Computed values

Within B2GP-PLYP-D3(BJ)//ωB97X-D3(BJ), the gas-phase ion-pair formation e⁻ + AlCpMe2 → AlMe2⁺ + Cp⁻ + e⁻ (remark: not checked against measurements) is found to have a thermochemical threshold energy at 0 K of 7.64 eV.
Within ωB97M-V//ωB97X-D3(BJ), the gas-phase dissociative electron attachment e⁻ + AlH(NMe2) → Al(NMe2) + H⁻ (remark: not checked against measurements) is found to have a thermochemical threshold energy at 0 K of 0.86 eV.